Crystal  Space group  Case  experimental value  Functional  Remark  Result
Ni3TiH  Pm-3m, No. 221  -  -  DFT-r2SCAN  -  transport spin polarisation Pt (negative for minority spin) 33 %; ħω_p (minimum over directions) 2.71 eV; highest Drude plasma frequency along any direction 2.71 eV; product of bulk resistivity and electron mean free path 13.3 10⁻¹⁶ Ω m²; product of bulk resistivity and mean free path along the most favourable axis 13.3 10⁻¹⁶ Ω m²; ρλ figure of merit along the least favorable axis 13.3 10⁻¹⁶ Ω m²
VZr11O24  P1, No. 1  -  -  r2SCAN+U with the gap of HSE06, with independent particles  -  imaginary refractive index k of the film at 365 nm 0.01; n_film(365 nm) 2.21
CdBeAs4  Pc, No. 7  -  -  r2SCAN+rVV10  -  volume 23 Å³ per atom
lithium beryllium silicate (Li2BeSiO4)  Pc, No. 7  (0 3 2) slab  -  DFT-r2SCAN  may be polar  surface energy γ 1.0 J m-2
ZnBiSrBaO6  F-43m, No. 216  -  -  G0W0@r2SCAN  -  quasiparticle band narrowing at the Fermi energy (G₀W₀ on top of r²SCAN) 0.00 %; r2SCAN+G0W0 occupied QP bandwidth 5.82 eV; G0W0 quasiparticle weight at the Fermi level (r2SCAN starting point) 0.53
DyTlSe2  R-3m, No. 166  -  density 7.44 g/cm³ (α-NaFeO2 type, X-ray)  r2SCAN+rVV10  -  ρ_calc 7.65 g cm⁻³; energy relative to competing phases -58 meV/atom
CuPS  P61, No. 169  (11-20) slab  -  r2SCAN+rVV10  -  electron work function 5.5 eV
Cu4Zn3Sn  Im-3m  -  -  r2SCAN, from the optical spectrum  -  Drude plasma frequency 7.86 eV
BiSc3As2  P-3m1, No. 164  spin-orbit: if heavy  -  the Boltzmann equation for a metal (on r2SCAN's electron-phonon coupling, with PBEsol's spin-orbit correction)  -  phonon-limited electrical resistivity at room temperature 39.81 μΩ cm; electrical resistivity due to phonon scattering at room temperature in the direction of highest conductivity (r²SCAN plus any spin-orbit coupling correction) 32.22 μΩ cm; maximum-to-minimum directional resistivity ratio from r2SCAN with any spin-orbit coupling correction 2.34; electron λ_mfp (300 K, r2SCAN, any SOC correction applied) 9.4 nm; Drude momentum relaxation time of electrons at room temperature in r2SCAN, with any spin-orbit coupling correction included 18.6 fs; r2SCAN resistivity of a square wire of width 8 nm at room temperature, including any spin-orbit correction 66.3 μΩ cm
GaCuMgLi  F-43m, No. 216  -  -  DFT-r2SCAN  -  ΔEf -0.1 eV per atom
CuGe2O5  Pmma  -  -  DFT-r2SCAN  -  max. atomic moment 0.70 Bohr magnetons; magnetic polarization J 0.00 T; min(E_non-FM) − EFM -31 meV per magnetic atom
VSi2O6  C2/c, No. 15  -  -  Meep, on r2SCAN+U with the gap of HSE06  -  wire-grid extinction ratio (ER) at λ = 193 nm 10.1 dB; optical transmission through the wire-grid polarizer (WGP) at 193 nm 49 %